First-principles data

| Formula | Symmetry | Case | Method | Remark | Result |
|---|---|---|---|---|---|
| ZrSeTe | P3m1 | sheet, 2 layers | PBE+D3(BJ) | - | cleavage energy 0.5 J/m² |
| GeSb2Se2Te2 | #160 | - | PBEsol | doubtful: the gap is so narrow that the bands may be inverted | hole mass (harmonic mean over directions) 0.154 m_e |
| K2Ge2CS(11-20) slab | #156 | 5.2 Å thick | PBE | - | mean distance to the nearest neighbour 2.392 Å; distance between the film's outermost nuclei 6.375 Å; shortest distance between two atoms 1.924 Å |
| C49 HfGe2 | - | neutral missing germanium atom (VGe) (6-fold site), simulation box of 30 atoms | optB88-vdW | - | density of states within about 0.4 eV of the Fermi level 0.273 states/eV per atom |
| rhombohedral FeBiO3 | - | cobalt on the iron site (CoFe), substituted fraction x = 1/6 | PBEsol | - | net spin moment of the cell 1 μB; largest spin moment on one atom 3.380 μB |
| Mo3WSSe7 | #156 | - | GFN1-xTB (tight binding) | doubtful: it relaxed to a cell whose proportions differ from the given one's by over 8% | calculated widest gap near the Fermi level 0.681 eV; calculated gap between filled and empty levels 0.681 eV |
| Zr4HfO10 | #87 | yttrium on the hafnium site (YHf), substituted fraction x = 1/4 | WC | doubtful: it includes the strain energy of another functional's geometry | substitution energy 1.9 eV |
| Lu | P63/mmc | (0001) surface, 13.4 Å film | PBEsol | - | surface energy 1.3 J/m² |
| FeSb3 skutterudite | - | bismuth on the antimony site (BiSb), substituted fraction x = 1/24 | PBEsol | doubtful: it includes the strain energy of another functional's geometry | substitution energy 0.4 eV |
| Sb4Se5S | #31 | free-standing 2D crystal, N = 2 layers | LAK | - | electron affinity 4.0 eV |
| Pb2SSe | P4/nmm | (100) surface, 4.3 Å film | WC | - | ionization potential 4.7 eV |
| W2Se3Te | C2/m | sheet, 1 layer | vdW-DF-cx | doubtful | ionization potential 5.4 eV |
| NbTaTe8(100) slab | #89 | 13.0 Å thick | PBEsol | - | mean distance to the nearest neighbour 2.867 Å; distance between the film's outermost nuclei 10.74 Å; shortest distance between two atoms 2.844 Å |
| graphite (C) | #194 | free-standing 2D crystal, N = 5 layers | LDA | doubtful | cleavage energy 0.2 J/m² |
| Zr4HfN5 | #12 | oxygen on the nitrogen site (ON) (site 1 of 3), substituted fraction x = 1/15 | PBEsol | - | density of states within about 0.4 eV of the Fermi level 0.330 states/eV per atom |
| MoSeTe | #160 | free-standing 2D crystal, 1-layer | PBE+D3(BJ) | - | calculated smallest direct gap 1.390 eV |